Calculated properties

With hybrid DFT (HSE06), we obtain for copper at the hafnium position (Cu_Hf) in zircon-type HfO₄Si (charge -2, spin 1/2, about C2v symmetry, nucleus: O with 1 Si at 1.63 Å and 2 Hf at 2.11 to 2.30 Å, 4.49 Å from the atom with the most spin, mean of 2 alike) an isotropic ¹⁷O hyperfine coupling a of -2.12 MHz, an axial ¹⁷O hyperfine coupling b (A∥ = a + 2b) of -0.72 MHz, a quadrupole coupling eQVzz/h of ¹⁷O of -3.03 MHz, a field-gradient asymmetry η of 0.76, a net spin on the atom (in its Voronoi cell) of 0.004 electrons and a net p spin on the atom (in its PAW sphere) of 0.003 electrons.
Calculations on tin at the silicon position adjacent to sulfur at the oxygen position (Sn_Si–S_O) in quartz (O₂Si) (P3₂21) (charge +3, spin 1/2, about C1 symmetry, nucleus: O with 2 Si at 1.61 to 1.62 Å, 2.97 Å from the atom with the most spin) with PBEsol on HSE06 geometries yield an isotropic ¹⁷O hyperfine coupling a of -10.9 MHz, an axial ¹⁷O hyperfine coupling b (A∥ = a + 2b) of -4.42 MHz, a quadrupole coupling eQVzz/h of ¹⁷O of -5.06 MHz and a net spin on the atom (in its Voronoi cell) of 0.033 electrons.
Calculations on Mn on Ga's site in β-Ga2O3 (C2/m) (charge -1, spin 5/2, on the Ga site with 6 O at a mean 2.00 Å, about Cs symmetry, nucleus: O with 3 Ga at 1.84 to 2.03 Å and 1 Mn at 2.25 Å, 2.25 Å from the atom with the most spin, mean of 3 alike) with DD-PBE0 on HSE06 geometries yield an isotropic ¹⁷O hyperfine coupling a of -7.83 MHz, an axial ¹⁷O hyperfine coupling b (A∥ = a + 2b) of -1.29 MHz, a quadrupole coupling eQVzz/h of ¹⁷O of 3.74 MHz and a net spin on the atom (in its Voronoi cell) of 0.044 electrons.
Calculations on Sn on Hf's site next to W on Hf's site in monoclinic HfO2 (P21/c) (charge -2, spin 1, about C1 symmetry, nucleus: O with 2 Hf at 2.05 to 2.09 Å and 1 W at 2.08 Å, 2.08 Å from the atom with the most spin) with hybrid DFT (HSE06) yield an isotropic ¹⁷O hyperfine coupling a of 2.33 MHz, an axial ¹⁷O hyperfine coupling b (A∥ = a + 2b) of -2.77 MHz, a quadrupole coupling eQVzz/h of ¹⁷O of -3.05 MHz, a field-gradient asymmetry η of 0.48, a net spin on the atom (in its Voronoi cell) of 0.079 electrons and a net s spin on the atom (in its PAW sphere) of -0.001 electrons.
With DD-PBE0 on HSE06 geometries, we obtain for fluorine at the oxygen position adjacent to calcium at the aluminum position (F_O–Ca_Al) in α-Al₂O₃ (charge -1, spin 1/2, about C1 symmetry, nucleus: O with 4 Al at 1.86 to 2.02 Å, 2.02 Å from the atom with the most spin) (remark: this charge is never the stable one) an isotropic ¹⁷O hyperfine coupling a of -60.3 MHz, an axial ¹⁷O hyperfine coupling b (A∥ = a + 2b) of -4.93 MHz, a quadrupole coupling eQVzz/h of ¹⁷O of 2.37 MHz and a net spin on the atom (in its Voronoi cell) of 0.037 electrons.
With r²SCAN on HSE06 geometries, we obtain for platinum at the zirconium position (Pt_Zr) in monoclinic O₂Zr (P2₁/c) (charge -3, spin 1/2, about C1 symmetry, nucleus: O with 2 Zr at 1.97 to 2.06 Å and 1 Pt at 2.21 Å, 2.21 Å from the atom with the most spin) (remark: this charge is never the stable one; in a test radical the isotropic part was over 25% off the all-electron value) an isotropic ¹⁷O hyperfine coupling a of -91.6 MHz and an axial ¹⁷O hyperfine coupling b (A∥ = a + 2b) of -11.0 MHz.
Calculations on lithium at the magnesium position adjacent to boron at the magnesium position (Li_Mg–B_Mg) in rock-salt MgO (charge +1, spin 1/2, about Cs symmetry, nucleus: O with 6 Mg at 2.08 to 2.14 Å, 2.89 Å from the atom with the most spin, mean of 2 alike) with r²SCAN on HSE06 geometries (remark: HSE06, which gave the structure, may spread the hole too far; in a test radical the isotropic part was over 25% off the all-electron value) yield an isotropic ¹⁷O hyperfine coupling a of -4.52 MHz and an axial ¹⁷O hyperfine coupling b (A∥ = a + 2b) of -7.00 MHz.
With PBEsol on HSE06 geometries, we obtain for an oxygen-site vacancy adjacent to arsenic at the germanium position (V_O–As_Ge) in rutile GeO₂ (P4₂/mnm) (charge 0, spin 1/2, about Cs symmetry, nucleus: O with 2 Ge at 1.83 to 1.92 Å and 1 As at 1.97 Å, 1.92 Å from the atom with the most spin) (remark: this charge is never the stable one) an isotropic ¹⁷O hyperfine coupling a of -17.5 MHz, an axial ¹⁷O hyperfine coupling b (A∥ = a + 2b) of -14.4 MHz, a quadrupole coupling eQVzz/h of ¹⁷O of 7.14 MHz and a net spin on the atom (in its Voronoi cell) of 0.086 electrons.